Computed values

With hybrid DFT (HSE06), we obtain for V2W3N5 (Cm) a DOS near EF (about ±0.4 eV) of 0.419 states/eV per atom.
Calculations on V₄Mn₇NiGa₄ intermetallic (P4̄3m, cubic) with SevenNet-0 (machine-learned potential) yield a compression modulus of 164 GPa.
Calculations on Sr4Ga12Al15Si (Imm2) with DFT (r2SCAN) yield a DOS near EF (about ±0.4 eV) of 0.248 states/eV per atom.
With DFT (r2SCAN), we obtain for a (100) slab of BaMnPF (P4/nmm, tetragonal) (5.9 Å film) a DOS near EF (about ±0.2 eV) of 0.303 states/eV per atom, a spin polarization near EF of 20.95 % and a largest atomic spin magnetic moment of 3.146 Bohr magnetons.
With hybrid DFT (HSE06), we obtain for a neutral Au-site vacancy (V_Au) (next to 1 In and 8 Mg) in Mg₃Au₂In intermetallic (Pmc2₁, orthorhombic) (24-atom cell) (remark: doubtful) a DOS near EF (about ±0.4 eV) of 0.268 states/eV per atom.
Calculations on IrCo4Al5 (P4/mmm) with MACE-MPA-0 (machine-learned potential) yield a C44 of 132.9 GPa, a Poisson's ratio (Voigt–Reuss–Hill average) of 0.259, a longitudinal wave velocity of the polycrystalline aggregate of 6.752 km/s, a speed of sound (shear waves, polycrystal) of 3.851 km/s and a θD from elastic constants of 555.8 K.
Calculations on a (100) slab of CuAl₁₁ intermetallic (C2/m, monoclinic) (21.7 Å film) with DFT (r2SCAN) yield a mean nearest-neighbour distance of 2.715 Å, a film thickness t from the outermost nuclear positions of 20.49 Å and a closest atom–atom distance of 2.590 Å.
With DFT (LDA), we obtain for a (112̄0) slab of strontium copper arsenide (SrCuAs) (P6̄m2, hexagonal) (10.4 Å film) a calculated band-gap energy of 0.00 eV.
With hybrid DFT (HSE06), we obtain for Cs-site K (K_Cs) in Cs₂PtF₄Cl₂ (I4/mmm, tetragonal) (1 in 8) (remark: doubtful: it includes the strain energy of another functional's geometry) a substitution energy of 0.29 eV.
Calculations on ZrRhPdAl (I-4m2) with r2SCAN+rVV10 yield a DOS near EF (about ±0.2 eV) of 0.340 states/eV per atom and a mean Fermi velocity ⟨vF⟩ of 2.898 10⁵ m/s.
Calculations on Ti₃C₂N (Immm, orthorhombic) with SevenNet-0 (machine-learned potential) yield an isotropic shear modulus μ (Hill approximation) of 154.5 GPa, an E_VRH of 391.0 GPa, a Poisson's ratio (Voigt–Reuss–Hill average) of 0.265, a longitudinal wave velocity of the polycrystalline aggregate of 9.786 km/s, a speed of sound (shear waves, polycrystal) of 5.532 km/s and a θD from elastic constants of 851.5 K.
Calculations on a (112̄0) slab of TiPd₄Al₃ intermetallic (R3̄m, rhombohedral) (10.9 Å film) with hybrid DFT (HSE06) yield a DOS near EF (about ±0.2 eV) of 0.444 states/eV per atom.
With mBEEF, we obtain for a neutral Y-site vacancy (V_Y) in yttrium scandium nitride (Y₂ScN₃) (Cmc2₁, orthorhombic) (36-atom cell) a calculated largest spacing between adjacent energy levels near the Fermi level of 1.814 eV and a calculated energy of the lowest unoccupied state relative to the highest occupied state of 0.000 eV.
With DFT (PBEsol), we obtain for Ca-site Pt (Pt_Ca) in rock salt calcium oxide (1 in 16) a net magnetic moment of the simulation cell (spin only) of 2 Bohr magnetons and a largest atomic spin magnetic moment of 1.203 Bohr magnetons.
With r2SCAN+rVV10, we obtain for a neutral Co vacancy in K5CoSeO2 (P4/mmm) (36-atom cell) a calculated largest spacing between adjacent energy levels near the Fermi level of 1.008 eV and a calculated energy of the lowest unoccupied state relative to the highest occupied state of 0.000 eV.
With vdW-DF3-opt2, we obtain for Cr-site Au (Au_Cr) in C11b Cr₂Al (I4/mmm, tetragonal) (1 in 18) a DOS near EF (about ±0.4 eV) of 0.728 states/eV per atom.